Calculated properties

With transition-state theory on rev-vdW-DF2//r²SCAN+rVV10, we obtain for the reaction BuSH → SBu* + H* (by S-H scission, opening one of the surface's Si-O bonds; BuSH = butanethiol) on (101) face of α-cristobalite (SiO2) bearing 4.9 OCH3 groups per square nanometer (surface cell area 1.63 nm², p = 10 Pa) (remark: this method missed its lab check on sticking probabilities; with estimated vibrations) a base-10 logarithm of the unimolecular rate constant from the adsorbed state in s⁻¹ at 250 °C of -7.4.